Calculated properties

a freestanding (112)-oriented tetragonal HfO2 (P42/nmc) thin film with a thickness of 8 cation layers (3 adsorbed HCl per face per 36 Å² surface unit cell, indices based on a 3.6 × 3.6 × 5.2 Å unit cell) was studied in r2SCAN+rVV10 (remark: not checked against measurements; it may have no barrier to the lower form; sensitive to the arrangement of H; only metastable), where its abs(E_vac(top face) − E_vac(bottom face)) equals 0.00 eV and its ΔIP vs. bare film (bulk VBM reference, mean of both surfaces) equals 2.85 eV.
Within r2SCAN+rVV10, a freestanding rutile-type SnO2 (P42/mnm) nanosheet with (110) faces and a thickness of 4 cation layers (double-sided adsorption, 1 NH3 per side per (2×1) cell of 43 Å²) (remark: not checked against measurements; sensitive to the arrangement of H) is found to have an abs(E_vac(top face) − E_vac(bottom face)) of 0.00 eV and a ΔIP vs. bare film (bulk VBM reference, mean of both surfaces) of -1.98 eV.
a freestanding Hf0.5Zr0.5O2 membrane with (001) faces and 6 cation layers, derived from the monoclinic P21/c polymorph (Hf and Zr alternating plane by plane, 2 surface O swapped one-for-one for NH on each side of a cell of area 27 Å²) was studied in r2SCAN on r2SCAN+rVV10 geometries (remark: not checked against measurements; sensitive to the arrangement of H), where its abs(E_vac(top face) − E_vac(bottom face)) equals 0.42 eV.
Within LDA on r2SCAN+rVV10 geometries, a free-standing (111) film of 5 cation layers cut from non-polar orthorhombic (Pbcn) ZrO2 (indexed on a 5.0 × 5.6 × 5.2 Å cell, with 1 HF taken up on each face per 48 Å² cell) (remark: not checked against measurements; the Pbcn crystal isn't quite a minimum; it may have no barrier to the lower form; sensitive to the arrangement of H; only metastable) is found to have an abs(E_vac(top face) − E_vac(bottom face)) of 0.00 eV.
an unsupported slab model of β-Ga2O3(-201) built from 6 cation layers of the C2/m crystal (indices based on a 12.2 × 3.0 × 5.8 Å unit cell, 2×1 supercell, coverage of 4 H2O per 45 Å² on each side) was studied in r2SCAN+rVV10 (remark: not checked against measurements; some molecules are loosely bound and turn easily; sensitive to the arrangement of H), where its abs(E_vac(top face) − E_vac(bottom face)) equals 0.01 eV and its ΔIP vs. bare film (bulk VBM reference, mean of both surfaces) equals -1.21 eV.
a self-standing TiO2(001) film of 6 cationic layers derived from the bulk brookite structure (3 adsorbed H2O per face per 50 Å² surface unit cell, indices based on a 9.2 × 5.4 × 5.1 Å unit cell) was studied in r2SCAN on r2SCAN+rVV10 geometries (remark: not checked against measurements; sensitive to the arrangement of H), where its abs(E_vac(top face) − E_vac(bottom face)) equals 0.00 eV.
a freestanding (10-10)-oriented film of wurtzite GaN (P63mc, 6 cation layers thick) (double-sided adsorption, 2 NH3 per side per (2×1) cell of 33 Å²) was studied in LDA on r2SCAN+rVV10 geometries (remark: not checked against measurements; sensitive to the arrangement of H), where its abs(E_vac(top face) − E_vac(bottom face)) equals 0.00 eV.
a free-standing fluorite-type CeO2 (Fm-3m) nanosheet with (110) faces and 8 cation layers (H2O coverage of 2 per 42 Å² on each side) was studied in LDA on r2SCAN+rVV10 geometries (remark: not checked against measurements; sensitive to the arrangement of H), where its abs(E_vac(top face) − E_vac(bottom face)) equals 0.00 eV.
a freestanding corundum-type Al2O3 (α phase, R-3c) nanosheet with (11-20) faces and a thickness of 6 cation layers (1 adsorbed NH3 per face per 36 Å² surface unit cell, indices based on a 4.8 × 4.8 × 13.0 Å unit cell) was studied in r2SCAN+rVV10 (remark: not checked against measurements; sensitive to the arrangement of H), where its abs(E_vac(top face) − E_vac(bottom face)) equals 0.00 eV and its ΔIP vs. bare film (bulk VBM reference, mean of both surfaces) equals -2.13 eV.
a free-standing (110) film of 10 cation layers cut from rock salt (Fm-3m) MgO (2×2 cell, with 1 NH3 taken up on each face per 50 Å² cell) was studied in LDA on r2SCAN+rVV10 geometries (remark: not checked against measurements; sensitive to the arrangement of H), where its abs(E_vac(top face) − E_vac(bottom face)) equals 0.00 eV.